Computed values

r²SCAN gives K3AgMg2F9 [C2/m] a conduction-band effective mass along b of 7.4 mₑ.